Calculated properties

Calculations on rhombohedral Ti3C2 (titanium carbide) in R3m, rhombohedral (+3% (0001) biaxial strain) with PET-OMat-S (machine-learned potential) yield a volume of 12.7 Å³ per atom. With GGA-PBEsol, we obtain for monoclinic HfTi2O6 (hafnium titanium oxide) in C2, monoclinic (remark: doubtful) a volume of 20.9 Å³ per atom. With GGA-PBEsol, we obtain for tetragonal SnSi2Ge3 in I-4m2, tetragonal (+1% (001) biaxial strain) (remark: without LO-TO splitting) a highest zone-center phonon of 377 cm⁻¹. With GGA-PBEsol, we obtain for Co3Cu in P-6m2 a volume of 10.6 Å³ per atom.